[r2SCAN+rVV10] EtSH adsorbed on bare GaP(110), coverage 0.80 per nm², intact: E_def,surf = 0.20 eV, E_def(adsorbate) = 0.05 eV, interaction energy of the deformed adsorbate and surface = -1.39 eV, non-local van der Waals contribution to the adsorption energy = -0.26 eV
[LAK ΔSCF on r2SCAN geometries] Mo(110)–amorphous SiO2–Mo(110) junction with O added at an areal density of 1.8 nm⁻², O atom (bonded to 2 Mo at 1.97 to 2.08 Å and 1 La at 2.21 Å; bonded to the added La; 1.3 Å outside the electrode's outer plane) at La on Mo's site (1.6 Å into the amorphous SiO2 from the electrode's outer plane) in a stack (remark: atoms' shifts narrowly missed their lab check; one small model of the interface; the stack has a lower, rebuilt form; includes a wider rearrangement of the stack; atoms move off their sites; the oxide's binding energies are probably too high): O 1s XPS peak position in binding energy (EF = 0, calibrated to one measured peak) = 529.95 eV
[ωB97M-V/SMD//B3LYP-D4] transition state 3 for aqueous-phase rupture of the Si–N bond by OH⁻ in a Si(OH)3-NHSiH3 cluster representing silicon nitride, 6 further explicit waters, etchant at 1 mol/L, associative path; at this point: Si-N breaks: Si(central)–N(leaving) Wiberg index = 0.23, central Si atomic charge (IAO) = 1.83 e, leaving N atom charge (IAO) = -0.96 e
[r2SCAN ΔSCF] amorphous ternary oxide containing indium and zinc in a mole ratio of 1 to 5, Zn atom (neighbours O at 1.98, 2.02, 2.02 and 2.49 Å; H at 1.71 Å; nearest metal Zn at 3.12 Å; 1.71 Å from the defect) at interstitial H (charge -1; as H on metal; nearest metals Zn at 1.7 Å, In at 1.9 Å, In at 2.8 Å, Zn at 2.8 Å and Zn at 2.9 Å) (remark: not checked against measurements; a learned potential made the glass; usually not the lowest form at this charge; without the cell's charged background, about 0.2 eV higher per unit of positive charge): Zn 2p binding energy relative to the average for zinc in the defect-free film = -0.27 eV
[PBEsol] Al3Sc (Pm-3m), randomly placed Ir atoms on Al sites, 12.0 per 100 lattice sites, or 16% of the Al sites: typical Ir–Ir nearest-neighbor distance = 2.97 angstrom, typical separation of Ir from its nearest Sc neighbour = 2.80 angstrom, typical separation of Ir from its nearest Al neighbour = 2.68 angstrom, typical Sc–Sc nearest-neighbor distance = 3.98 angstrom, typical separation of Sc from its nearest Al neighbour = 2.80 angstrom, typical Al–Al nearest-neighbor distance = 2.75 angstrom
[r2SCAN] amorphous ternary oxide containing indium and zinc in a mole ratio of 1 to 3, O atom (bonded to 1 In and 3 Zn; 3.11 Å from the defect) at an O vacancy holding one H (charge +1; as H on metal; the missing O was bonded to 4 Zn; nearest metals Zn at 1.9 Å, Zn at 2.0 Å, Zn at 2.1 Å, Zn at 2.7 Å and Zn at 3.4 Å) (remark: not checked against measurements; a learned potential made the glass; without the cell's charged background, about 0.2 eV higher per unit of positive charge; with the core hole its sign may differ): initial-state contribution to the O 1s binding energy shift from the average over O atoms in the defect-free film = 0.31 eV, initial-state ΔBE(O 1s) vs. the same atom without the defect = 0.15 eV
[r2SCAN] I-doped wurtzite CdS (P6₃mc) with I on 1.39% of the S sites (2.8×10²⁰ cm⁻³), periodic array of neutral dopants, at the undoped r2SCAN+rVV10 lattice, no spin-orbit coupling (remark: the same calculation in HSE06 missed its lab check): m_opt,∥c (undoped host, RBA, matched electron concentration) = 0.287 m_0, rigid-band optical mass m*_opt perpendicular to c of the undoped crystal at matched electron density = 0.314 m_0
[r2SCAN+rVV10] bare Rh(100) following fluorine adsorption, 20.9 × 10¹⁴ cm⁻² F added, 1.15 nm² cell (remark: a rebuilt layer, which a real surface needn't reach; from a provisional projection; its electronic state is in doubt; r2SCAN+rVV10's magnetism here may be an artefact): ⟨ICOHP⟩ of F–Rh bonds, added F bound to 2 Rh = -2.52 eV, mean F-Rh bond order (ICOBI) for added F bonded to 2 Rh = 0.31
[HISS + transition-state theory with r2SCAN prefactors] H interstitial in amorphous In-Ga-O (In:Ga = 2:1), 180-atom sample no. 2 (remark: a learned potential made the glass; the activation energy is too high, to judge by measurements): log10 D0 (cm²/s), q = +1, 100–400 °C = -1.5
[rev-vdW-DF2] subsurface interstitial F under the Cu(100) surface, the most weakly bound atom of an adsorbed layer of 10.2 F atoms/nm² (6 per cell), with the others left on the surface, most stable site 2.15 to 4.3 Å deep (remark: a host atom moved far off its site; metastable, as a structure with a displaced host atom lies lower): z(F) − z(top atoms of clean surface) = -2.50 angstrom, closest fluorine–copper contact distance = 1.98 angstrom, r(F···F) to the closest other F in the layer = 4.46 angstrom, Bader charge on F = -0.75 e
[r2SCAN-D4/SMD//B3LYP-D4] cleavage of the Si-N bond in Si(NH2)(OH)2-NH2 (Si3N4 cluster model) by aqueous HF in the presence of HCl, 3 further explicit waters, etchant at 1 mol/L, its parts already together, associative path (remark: this method missed its lab check): free energy of adduct intermediate IM3 with respect to the isolated reactants at 25 °C = -114.2 kJ/mol, ΔG(TS4) vs. separated reactants (Si–N cleavage, 25 °C) = -74.5 kJ/mol, relative Gibbs energy of the post-reaction complex (25 °C, separated reactants as zero) = -152.0 kJ/mol
[r2SCAN+rVV10] a free-standing (0001) film of 10 cation layers cut from wurtzite (P63mc) AlN, bare (remark: this method missed its lab check; the relaxation didn't fully converge): relaxation of the metal-layer spacing d_2,3 compared with the bulk crystal (first layer on the positive side of the polarization) = -0.6 %, relaxation of the metal-layer spacing d_3,4 compared with the bulk crystal (first layer on the positive side of the polarization) = -0.6 %, relaxation of the metal-layer spacing d_4,5 compared with the bulk crystal (first layer on the positive side of the polarization) = -0.6 %, relaxation of the metal-layer spacing d_5,6 compared with the bulk crystal (first layer on the positive side of the polarization) = -0.6 %, relaxation of the metal-layer spacing d_6,7 compared with the bulk crystal (first layer on the positive side of the polarization) = -0.6 %
[r2SCAN + T-matrix and Boltzmann transport] zincblende aluminium arsenide, substitutional chromium on the aluminum site, charge -1, 4 unpaired electrons, no free-carrier scattering, 1e20 defects/cm³ (remark: this method missed its lab check on dopants that give free carriers; the defect's scattering is probably a little low; leaves out scattering by the defect's spin or reorientation): phononic thermal conductivity kph at 200 K = 28.6 W/(m K), phononic thermal conductivity kph at 400 K = 19.2 W/(m K), phononic thermal conductivity kph at 600 K = 14.7 W/(m K)
[HSE06//r2SCAN+rVV10] initially clean, siloxane-terminated α-quartz SiO2(0001) with 2.8 O/nm² replaced by F (2 F per O), reaction O(surface) + 2 HF(g) → 2 F(surface) + H2O(g), 1.44 nm² cell (remark: not checked against measurements): cumulative average reaction energy up to this coverage, starting from zero = -1.58 eV, mean ΔE_rxn from 1.4 nm⁻² up to this coverage = -1.46 eV
[rev-vdW-DF2] reaction of adsorbed cyclo[CCCH2CH2CCCH2CH] with adsorbed O to adsorbed cyclo[CCCH2CH2CCCHCH] and OH on Ir(100): length of the breaking C-H bond in the transition state = 1.45 angstrom, H-O bond length in the transition state (forming bond) = 1.20 angstrom, magnitude of the imaginary frequency at the transition state in the rigid-slab approximation = 1375 cm⁻¹, net atomic Bader charges summed over the adsorbate in the transition state = -1.22 e, ZPE difference between transition state and initial state = -0.18 eV
[r2SCAN] amorphous indium gallium zinc oxide with an atomic ratio of In:Ga:Zn = 1:2:1, In atom (with a share of the trapped electrons; neighbours O at 2.08, 2.17, 2.29 and 2.38 Å; nearest metal Ga at 2.71 Å; 4.93 Å from the defect) at interstitial H (charge -1; as a hydroxyl; nearest metals Ga at 2.4 Å, Ga at 2.5 Å, In at 3.1 Å, Ga at 3.3 Å and Ga at 3.3 Å) (remark: not checked against measurements; a learned potential made the glass; metals trap two of the electrons, and in HSE06 such forms are almost never as stable as charge +1; includes a lasting rearrangement of the glass; without the cell's charged background, about 0.2 eV higher per unit of positive charge; with the core hole its sign may differ): initial-state contribution to the In 1s binding energy shift from the average over In atoms in the defect-free film = 0.15 eV, initial-state ΔBE(In 1s) vs. the same atom without the defect = 0.42 eV
[HSE06 on r2SCAN geometries] Fe_i in a-SiCN:H ([H] = 39 at.%), mean over cells' lowest sites (remark: not checked against measurements; the glass is a bond-switching model; charge or spin leaves the guest in some cells; an electronic state is unsure; this method may prefer other sites; inside a band): (+3/+2) triple donor level above the valence band = -1.07 eV
[r2SCAN+rVV10] isolated slab with 8 metal-atom layers built from bulk P42/nmc HfO2 in the (112) orientation, indexed on a 3.6 × 3.6 × 5.2 Å cell, with 1 H2O taken up on each face per 36 Å² cell (remark: not checked against measurements; it may have no barrier to the lower form; only metastable): magnitude of the lateral cation–anion polar displacement at the film's mid-thickness = 0.052 angstrom, out-of-plane polar displacement of cations relative to anions at the film centre (magnitude) = 0.000 angstrom
[G0W0@ωB97X-D3(BJ)//ωB97X-D3(BJ)] gaseous Ta(NtBu)(NMe2)2, name: (tert-butylimido)bis(dimethylamido)tantalum (remark: not checked against measurements): binding energy of occupied level 1, counted from the highest, with levels of like energy grouped = 6.5 eV, binding energy of occupied level 2, counted from the highest, with levels of like energy grouped = 8.2 eV, binding energy of occupied level 3, counted from the highest, with levels of like energy grouped = 8.2 eV, binding energy of occupied level 4, counted from the highest, with levels of like energy grouped = 8.9 eV, binding energy of occupied level 5, counted from the highest, with levels of like energy grouped = 11.3 eV, binding energy of occupied level 6, counted from the highest, with levels of like energy grouped = 11.7 eV
[HSE06 on r2SCAN geometries] amorphous ternary oxide containing indium and zinc in a mole ratio of 5 to 1, In atom (bonded to 5 O; to 6 O without the defect; 2.50 Å from the defect) at an O vacancy with one H 4.1 Å away (charge +1; as H on metal; the missing O was bonded to 4 In; the metals nearest to the vacant site are In at 2.2 Å, In at 2.3 Å, In at 2.5 Å, In at 2.7 Å and Zn at 2.9 Å) (remark: such values missed their lab check, which had only other elements; a learned potential made the glass; the sign means little, as η is near 1): ¹¹⁵In quadrupolar coupling constant C_Q = -249 MHz
[HSE06] ordered Hf0.5Zr0.5O2 (Pc), nitrogen interstitial, net spin 0 μB at charge +5 and 1 μB at charge +4, in a metastable form at charge +5 (remark: a lower electronic state was found; one charge is never the lowest (negative U); an unsure charge correction; a lower structure may be missing; such values missed their lab check): spectral width of the emission at T = 0 K (e⁻ capture, initial q = +5) = 0.50 eV
[r2SCAN ΔSCF] α-Al2O3 (R-3c), Hf on Al's site next to interstitial O, charge +1, atom: O with 1 O at 1.43 Å and 3 Al at 1.87 to 1.99 Å, bonded to the defect's own O (remark: such values missed their lab check): O 1s binding energy shift with respect to the pristine bulk = 2.81 eV, O 1s initial-state CLS vs. defect-free bulk = 3.12 eV, screening contribution to the O 1s binding-energy shift with respect to the pristine crystal = -0.31 eV
[detailed balance with unit sticking on r2SCAN+rVV10//rev-vdW-DF2] AlH2(acac) adsorbed on Al/Cu-terminated η2-CuAl(001) (axes b < c < a), acac: acetylacetonate (remark: the same calculation in rev-vdW-DF2 missed its lab check on binding energies): log10 of the desorption rate constant in s⁻¹ at 200 °C = -10.5, log10 of the desorption rate constant in s⁻¹ at 300 °C = -5.2, log10 of the desorption rate constant in s⁻¹ at 400 °C = -1.5
[LAK on r2SCAN geometries] amorphous ternary oxide containing gallium and zinc in a mole ratio of 2 to 1, O atom (bonded to 3 Ga; 2.84 Å from the defect) at an O vacancy holding two H (charge 0; as two H on metals; the missing O was bonded to 3 Ga; nearest metals Ga at 1.8 Å, Ga at 2.1 Å, Ga at 2.2 Å, Zn at 3.4 Å and Ga at 3.5 Å) (remark: such values missed their lab check; a learned potential made the glass): ¹⁷O quadrupolar coupling constant C_Q = 4.98 MHz
[G0W0@ωB97X-D3(BJ)//ωB97X-D3(BJ)] gaseous MoMeF2, name: difluoro(methyl)molybdenum (remark: not checked against measurements): binding energy of occupied level 1, counted from the highest, with levels of like energy grouped = 8.9 eV, binding energy of occupied level 2, counted from the highest, with levels of like energy grouped = 9.2 eV, binding energy of occupied level 3, counted from the highest, with levels of like energy grouped = 9.4 eV, binding energy of occupied level 4, counted from the highest, with levels of like energy grouped = 11.0 eV, binding energy of occupied level 5, counted from the highest, with levels of like energy grouped = 11.4 eV, binding energy of occupied level 6, counted from the highest, with levels of like energy grouped = 14.4 eV
[r2SCAN on HSE06 geometries] 4H-carborundum, substitutional boron on the carbon site adjacent to substitutional gallium on the silicon site, 4H polytype, charge -1, spin 1/2, on the hexagonal site of Si and the quasi-cubic site of C, about Cs symmetry, nucleus: C with 3 Si at 1.85 to 1.86 Å and 1 Ga at 1.98 Å, 3.28 Å from the atom with the most spin, mean of 2 alike (remark: in a test radical the isotropic part was over 25% off the all-electron value): isotropic ¹³C hyperfine coupling constant = 13.6 MHz, axial component b of the carbon-13 hyperfine tensor (A∥ = a + 2b) = 6.15 MHz
[r2SCAN] O vacancy decorated with 2 F near the interface of amorphous HfO2 on amorphous SiO2 (model no. 2), 1.0 Å into the amorphous HfO2 from interface 1 (remark: one site in one model; shallow levels aren't counted): stable charge state across the a-HfO2 band gap = 0.00 e
[r2SCAN] near-interface O vacancy in HfO2/SiO2/strained Si0.75Ge0.25(001) (in-plane lattice constant of Si), 2.6 Å into the amorphous SiO2 from interface 1, the upper (001) face of Si0.75Ge0.25 against SiO2, total charge 0, reaction: among the atoms of Si-Si + H2O, a step that breaks Si-H and O-H and forms Si-H and O-H (remark: one path at one site in one model; not checked against measurements): relative energy of the initial state (zero: separated neutral site and H2O gas molecule) = -2.90 eV, EFS relative to neutral site + H2O(g) = -2.90 eV
[rev-vdW-DF2] bond-breaking step CH3OH* → CH3* + OH* on C54-TiSi2(131) (a < b < c) terminated in Si/Ti (remark: not checked against measurements): surface reaction energy ΔE, each adsorbate in its own cell = -1.24 eV
[r2SCAN+rVV10] anatase TiO2 supercell of 16 formula units with 1 In substituting for Ti and 1 Cl for O, lowest arrangement found, stress-free, space group Pm (remark: not checked against measurements): mean distance between titanium and its coordinating neighbours = 1.946 angstrom, minimum bond length around Ti = 1.779 angstrom, Ti-site ECoN = 5.7, max. Ti displacement from ideal site = 0.27 angstrom, mean distance between indium and its coordinating neighbours = 2.108 angstrom, minimum bond length around In = 2.047 angstrom
[optB88-vdW//rev-vdW-DF2] the reaction Al(CH3)3* → Al(CH3)2* + CH3* on Al/Rh-terminated RhAl(110) precovered with 3.0 CH2CHCH2 per nm², 1.01 nm² cell (remark: the same calculation in rev-vdW-DF2 missed its lab check on clean surfaces' barriers; the barrier may be too high, as the path starts above the reactants' lowest state; the saddle has no imaginary mode on a rigid slab; the layer rearranges into a higher form than its reference, and a lower one may exist): activation energy from the adsorbed reactant = 0.72 eV, reverse reaction barrier with respect to separately adsorbed products = 1.21 eV, saddle-point energy with respect to the gaseous reactant = -0.44 eV
[HSE06] rutile germanium oxide (P4_2/mnm), substitutional iron on the germanium site, net spin 4 μB at charge 0 and 5 μB at charge -1, in a metastable form at charge 0: acceptor ionization energy (0/-1) = 1.02 eV, (0/-1) acceptor level below the conduction band = 2.75 eV